First-principles data

| Compound | Symmetry | Method | Remark | Energy of mixing from LiCd2GaS4 and LiCd2GaSe4 in the I-42m structure [meV/atom] |
|---|---|---|---|---|
| GaCd₂LiSeS₃ | Cm | HSE06 | doubtful: it includes the strain energy of another functional's geometry | 3.522 |